compound; case; theory; remark; result
bare TiN(100); "surface Ti atom (bonded to 5 N, and to O of the adsorbate; level with the adsorbate-free surface's top heavy atom; one of 2 alike) beside intact adsorbed CO2, coverage 0.86 per nm²"; PBEsol ΔSCF on r²SCAN+rVV10 geometries; "its lab check passed, but had no case like this; its calibration, in a metal, may not carry over"; core-level Ti 2p3/2 binding energy (from the Fermi level, calibrated to one measured line) 455.00 eV
amorphous HfO2 sandwiched between TiN(001) electrodes; "Ti atom (bonded to 4 N at 2.00 to 2.12 Å and 1 O at 2.17 Å; 2.3 Å from the defect's centre; in the electrode's outer plane) at an N vacancy (in the electrode's outer plane) in a stack"; PBEsol ΔSCF on r²SCAN geometries; "atoms' shifts narrowly missed their lab check; one small model of the interface; the stack has a lower, rebuilt form"; "core-level Ti 2p3/2 binding energy (from the Fermi level, calibrated to one measured line) 455.34 eV; core-level Ti 2p binding-energy shift (relative to the mean line inside the electrode without the defect) -0.27 eV; initial-state part of the Ti 2p shift (relative to the mean line inside the electrode without the defect) -0.24 eV; final-state (screening) part of the Ti 2p shift (relative to the mean line inside the electrode without the defect) -0.03 eV"
clean (001)-oriented C54 TiSi2 surface; "surface Ti atom (bonded to 7 Si, and to C of the adsorbate; level with the adsorbate-free surface's top heavy atom) beside intact adsorbed SiMe3(NHSiMe3), surface concentration Γ = 0.64 nm⁻²"; PBEsol ΔSCF on r²SCAN+rVV10 geometries; "its lab check passed, but had no case like this; the thin slab distorts; the surface is metastable, as it has a lower form; its calibration, in a metal, may not carry over; a bond of the surface opens"; core-level Ti 2p3/2 binding energy (from the Fermi level, calibrated to one measured line) 453.89 eV
bare (110) surface of rutile TiO2; "surface Ti atom (bonded to 6 O; 1.1 Å below the surface's top heavy atom; one of 6 alike)"; r²SCAN ΔSCF on r²SCAN+rVV10 geometries; "its calibration, in a metal, may not carry over; less sure for a transition metal in a compound"; core-level Ti 2p3/2 binding energy (from the vacuum level, calibrated to one measured line) 463.20 eV